Q: What does binary-encounter-Bethe (BEB) theory on G0W0 levels//ωB97X-D3(BJ) give for gaseous BiOF (name: fluorooxobismuth) (remark: not checked against measurements)?
A: The total electron-impact ionization cross section at 12 eV is 0.266 Å², the total electron-impact ionization cross section at 15 eV is 1.07 Å², the total electron-impact ionization cross section at 20 eV is 2.59 Å², the total electron-impact ionization cross section at 30 eV is 4.75 Å², the total electron-impact ionization cross section at 50 eV is 6.66 Å² and the total electron-impact ionization cross section at 70 eV is 7.21 Å².

Q: What does binary-encounter-Bethe (BEB) theory on G0W0 levels//ωB97X-D3(BJ) give for gaseous GeFI3 (name: fluorotriiodogermane) (remark: not checked against measurements)?
A: The total electron-impact ionization cross section at 12 eV is 1.68 Å², the total electron-impact ionization cross section at 15 eV is 5.19 Å², the total electron-impact ionization cross section at 20 eV is 10.1 Å², the total electron-impact ionization cross section at 30 eV is 15.9 Å², the total electron-impact ionization cross section at 50 eV is 19.4 Å² and the total electron-impact ionization cross section at 70 eV is 19.4 Å².